Simulation summary

amorphous InGaZnO4 generated with a cooling rate of 270 K/ps, O atom (bonded to 2 In and 2 Zn; 3.40 Å from the defect) at an O vacancy (charge 0; the missing O was bonded to 2 In and 1 Zn; nearest metals Zn at 1.7 Å, In at 1.8 Å, In at 2.3 Å, Ga at 3.2 Å and Ga at 3.2 Å) by LAK on r2SCAN geometries (remark: such values missed their lab check; a learned potential made the glass) → ¹⁷O quadrupolar coupling constant C_Q 2.53 MHz